{"compound": "cubic strontium titanium oxide", "space_group": "Pm-3m, cubic", "system": "Sr-site Na, chemical potentials referenced to the elemental phases", "method": "r2SCAN with HSE06 band edges", "remark": "not checked against measurements", "formation energy for EF in the middle of the band gap [eV]": 3.87, "energetically most favorable charge state, Fermi level halfway between VBM and CBM [e]": -1}
{"compound": "4H-silicon carbide", "system": "interstitial Co, chemical potentials referenced to the elemental phases", "method": "DFT-HSE06", "remark": "a lower state may be missing; a hybrid suits this metal reservoir poorly; not checked against measurements", "formation energy for EF in the middle of the band gap [eV]": 4.03, "energetically most favorable charge state, Fermi level halfway between VBM and CBM [e]": 1, "formation energy in the +1 charge state with the Fermi level at the valence band maximum [eV]": 2.46, "formation energy in the -1 charge state with the Fermi level at the valence band maximum [eV]": 6.52}